Simulation summary

AlNiY2O6(001) slab (space group P21/c, monoclinic), terminated by a half layer of O over Y2O2, from the bulk band edges; r2SCAN+U; electron affinity 5.47 eV
AlAgSe2(01-18) slab (space group R-3m, rhombohedral), terminated by Se over AgAl, from the bulk band edges; HSE06; electron affinity 4.81 eV
Sn2TiO6(110) slab (space group P42/mnm, tetragonal), terminated by 3 O over Ti2Sn4O6, from the bulk band edges; r²SCAN; electron affinity 5.64 eV
MoSi2O6(100) slab (space group C2/c, monoclinic), terminated by 2 O over Si, from the bulk band edges; HSE06; electron affinity 4.49 eV
ZnPr2BaO5(112) slab (space group I4/mcm, tetragonal), terminated by a half layer of Zn2O2 over O, from the bulk band edges; r²SCAN (remark: 4f levels left out); electron affinity 1.49 eV
Sc2MnTeO8(112) slab (space group Cmmm, orthorhombic), terminated by 4 O over MnSc2Te, from the bulk band edges; r2SCAN+U; electron affinity 5.83 eV
zircon VScO4(101) slab, terminated by Sc over 2 O, from the bulk band edges; r²SCAN; electron affinity 3.87 eV
MgPdO3 (space group R3c), (10-14) surface, ending in O over O and Pd, from the bulk band edges; r²SCAN; electron affinity 7.15 eV
Ni3Zn2O8(10-10) slab (space group P63mc, hexagonal), terminated by 2 O over Zn2NiO, from the bulk band edges; r2SCAN+U; electron affinity 6.55 eV
CrMnF4(100) slab (space group P21/c, monoclinic), terminated by F over Mn, from the bulk band edges; r2SCAN+U; electron affinity 2.38 eV
K2NaNiF6 (space group I4/mmm), (110) surface, ending in NaNiF4 over F, from the bulk band edges; HSE06; electron affinity 4.96 eV
HoTeO3Cl(101) slab (space group Pnma, orthorhombic), terminated by O over Te and Cl, from the bulk band edges; HSE06 (remark: 4f levels left out); electron affinity 2.83 eV
spinel Sc2MgS4(100) slab, terminated by a half layer of Mg over 2 S, from the bulk band edges; HSE06; electron affinity 3.70 eV
Be2Ge2AsP3 (space group C2), (100) surface, ending in half a plane of P over BeGe, from the bulk band edges; r²SCAN; electron affinity 4.57 eV
Cu4SnP10 (space group R3m), (11-20) surface, ending in half a plane of Cu2P6 over Cu2SnP4, from the bulk band edges; HSE06; electron affinity 4.99 eV
KCdZn2(BO3)2F (space group P-31c), (0001) surface, ending in half a plane of KF over Zn, from the bulk band edges; HSE06; electron affinity 1.56 eV